Computed values

Task: estimate the MACE-MPA-0+D3(BJ) (machine-learned potential) result for Y2TaNbO8 in P2.
Answer: lowest zone-center optical phonon frequency (negative if imaginary) 122.0 cm⁻¹

Task: estimate the MACE-MPA-0 (machine-learned potential) result for tetragonal Al1 Au1 Zn2 in P4/mmm.
Answer: lowest zone-center optical phonon frequency (negative if imaginary) 47.59 cm⁻¹

Q: What does HSE06 give for trigonal C1 Si4 Sn1 in P3m1?
A: The density of states within about 0.4 eV of the Fermi energy is 0.151 states/eV per atom.

Q: What does r²SCAN give for orthorhombic O9 Pb2 Sn1 Ti3 in Cmmm?
A: The E_form is -2.51 eV atom⁻¹.

Q: What does HSE06 give for orthorhombic Al1 In2 Pd1 Rh2 Zr3 in Amm2 ((001) plane strained biaxially by -1%)?
A: The atomic volume is 18.2 Å3/atom.

Task: estimate the HSE06 result for orthorhombic Ni1 O2 Zn1 in Pmmm.
Answer: calculated E_gap 3.19 eV

Q: What does optPBE-vdW give for tetragonal ordered ZnS₀.₂Te₀.₈ in I4̄?
A: The m_e* is 0.08 mₑ.

Q: What does PBEsol give for monoclinic Ag1 Cu2 Sn4 in C2/m?
A: The density of states within about 0.2 eV of the Fermi energy is 0.360 states/eV per atom.

Q: What does HSE06 give for tetragonal Ge1 Mn2 W1 in P4/mmm ((001) plane strained biaxially by +0.75%)?
A: The calculated E_gap is 0.00 eV.

Q: What does r²SCAN+D3(BJ) give for triclinic Bi1 S4 Sb1 in P1 (P1 ordering, 60% unlike pairs)?
A: The atomic volume is 23.9 Å3/atom.

Q: What does PBEsol give for hexagonal Fe1 Ni1 P1 in P6̄2m?
A: The E_form is -0.58 eV atom⁻¹.

Task: estimate the rev-vdW-DF2 result for Ga2S2ClI in Pmm2 (on the lattice of Cr2S2ClI).
Answer: calculated minimum direct band gap 0.912 eV

Q: What does evGW0@r²SCAN give for tetragonal ordered Mg₀.₁₂₅Cd₀.₇₅Zn₀.₁₂₅S in P4̄2m?
A: The calculated minimum direct band gap is 2.657 eV.

Task: estimate the SevenNet-l3i5 (machine-learned potential) result for tetragonal C1 Ca1 Rh1 in P4₂/mmc (remark: doubtful: it relaxed to a cell whose proportions differ from the given one's by over 8%).
Answer: C44 28.98 GPa, Poisson's ratio from the Hill-averaged bulk and shear moduli 0.290, longitudinal wave velocity of the polycrystalline aggregate 5.585 km/s, polycrystalline transverse sound velocity 3.035 km/s and Debye temperature (elastic) 388.2 K

Q: What does HSE06 give for hexagonal Ni1 O3 Sr1 in P6₃mc ((112̄0) plane strained biaxially by -0.75%)?
A: The strain perpendicular to the (112̄0) plane is 0.300 %.

Q: What does r²SCAN give for tetragonal Ga2 Ni2 Sr1 in I4/mmm?
A: The atomic volume is 18.2 Å3/atom.